Q: What does r²SCAN+rVV10//PBE0-D3(BJ) give for the gas-phase reaction AlH2(acac) → AlH(CH3C(O)CHC(CH2)O) + H2 (acac: acetylacetonate) (remark: the same calculation in ωB97M-V missed its lab check)?
A: The reaction enthalpy Δ_rH at T = 298 K is 122.4 kJ mol⁻¹.

Q: What does a mean-field microkinetic model on r²SCAN+rVV10//rev-vdW-DF2 (worse than guessing on published processes) give for thermal ALD of TiSi2 on Si-terminated C54-TiSi2(111) from Ti(N(CH3)2)4, then SiH3CH3 (doses: 10 Pa for 2 s then 100 Pa for 10 s, with 5 s purges) (remark: this model missed its lab check; growth from the precursor alone may be false; the model has no sink for the precursor's carbon, so any that stays limits growth; saturation is unsure, as dense layers rebuild the surface; no growth of TiSi2, with solid C favoured; that may be false, as this functional puts deposition too far uphill)?
A: The net Si growth per cycle at 100 °C is 0.00 atoms/nm², the net Ti growth per cycle at 100 °C is 0.00 atoms/nm², the net Si growth per cycle at 200 °C is 0.00 atoms/nm² and the net Ti growth per cycle at 200 °C is 0.00 atoms/nm².

Task: estimate the HSE06 hybrid DFT result for interstitial B inside the layer in free-standing monolayer 2H-MoSe2.
Answer: q at E_F = E_VBM + E_g/2 0.00 e, most positive stable charge state 1 e and stable charge state, min. -1 e

Task: estimate the r²SCAN+rVV10 result for a top Zr atom (originally bonded to 6 F) on β-ZrF4 (100) surface (periodic surface cell, 1.54 nm² in area).
Answer: q_Bader(Zr) 2.88 e and minimum Zr-surface bond length 2.02 angstrom